Computed values

B3LYP-D4/C-PCM gives the first intermediate in the aqueous cleavage of the Si-O bond of Si(OSiH3)(OH)F-OSiH3 (a cluster model of SiO2) by HF with H3PO4 (3 further explicit waters, etchant at 1 mol/L, its parts already together, associative path; at this point: adduct) (remark: a structure keeps a stray imaginary mode) a Si-O distance (bond to the leaving group) of 1.652 Å.
HSE06 hybrid DFT gives monoclinic (P21/c) HfO2 with Ho on 12.5% of the cation sites and compensating vacancies on 3.12% of the O sites (stress-free, one quasi-random Hf28Ho4O62 cell) (remark: not checked against measurements) a shortest edge of the pseudocubic cell of 5.173 Å, a middle edge of the pseudocubic cell of 5.200 Å and a longest edge of the pseudocubic cell of 5.329 Å.
HSE06 on r2SCAN geometries gives an O atom (bonded to 4 In at 2.10 to 2.22 Å) in a-InGaZnO (In:Ga:Zn = 4:1:1) (defect-free, melt-quenched sample 5) (remark: such values missed their lab check; a learned potential made the glass) a quadrupole coupling C_Q of ¹⁷O of -1.92 MHz.
r2SCAN meta-GGA predicts that β-Ga2O3:Se (C2/m) with [Se] = 1.6×10²¹ cm⁻³ (4.17% of the Ga sites) (neutral impurity under periodic boundary conditions, site surrounded by 4 O, site-symmetry group m (Cs), cell held at the undoped r2SCAN lattice, without spin-orbit coupling) (remark: not checked against measurements; another form is close in energy, and other methods may prefer it) has a band velocity relative to the undoped band's (corrected for the array's band folding, conduction band, at the level that one electron per dopant would reach) of 0.78, a spectral weight kept by the unfolded band (conduction band, at the level that one electron per dopant would reach) of 60 %, a share of the band on Se (conduction band, at the level that one electron per dopant would reach) of 14 % and a share of the band on the replaced atom before doping (conduction band, at the level that one electron per dopant would reach) of 2.0 %.
rev-vdW-DF2 gives SiH2I2 on TaSi2(10-12) with Si termination and an I precoverage of 6.5 per nm² (surface cell area 1.53 nm²) (remark: the surface itself rearranges; an adsorbed state may be short-lived; it may split as it lands; the search may have missed a lower arrangement of the layer) a I-Si bond length within the adsorbate of 2.46 Å and a Si-H bond length within the adsorbate of 1.49 Å.
rev-vdW-DF2//r2SCAN+rVV10 predicts that a neutral P atom on As's site in bare GaAs(110) with an in-plane strain of −3.0% (1.27 nm² surface cell) (remark: r2SCAN+rVV10 missed its lab check) has a segregation energy from the sixth atomic layer to the top atomic layer (negative if favourable) of 0.29 eV, a segregation energy from the sixth atomic layer to the second atomic layer (negative if favourable) of 0.02 eV, a segregation energy from the sixth atomic layer to the third atomic layer (negative if favourable) of 0.05 eV and a segregation energy from the sixth atomic layer to the fourth atomic layer (negative if favourable) of 0.00 eV.
HSE06 hybrid DFT predicts that Mg on Si's site next to N on C's site in 4H-SiC (space group P63mc) (in its lowest form at each charge) (remark: not checked against measurements) has a change in formation energy at a hydrostatic volume change of -1.5% (charge +1, Fermi level at the valence band top) of 95 meV, a change in formation energy at a hydrostatic volume change of +1.5% (charge +1, Fermi level at the valence band top) of -94 meV, a change in formation energy at -2% biaxial strain in the (001) plane (charge +1, Fermi level at the valence band top) of 366 meV, a change in formation energy at +2% biaxial strain in the (001) plane (charge +1, Fermi level at the valence band top) of -241 meV, a change in formation energy at -1% strain under uniaxial stress along [100] in the most favourable orientation (charge +1, Fermi level at the valence band top) of 73 meV and a change in formation energy at +1% strain under uniaxial stress along [100] in the most favourable orientation (charge +1, Fermi level at the valence band top) of -55 meV.
HISS predicts that the C interstitial near the SiO2/4H-SiC(1-100) interface (6.2 Å into 4H-SiC from interface 2, bonded to 1 C + 2 Si at charge +2 and to 4 Si at charge -2) (remark: one site in one model; its depth differs with its charge; the same calculation in HSE06 missed its lab check) has a transition level above valence band of 4H-SiC (0/-1) of 2.82 eV.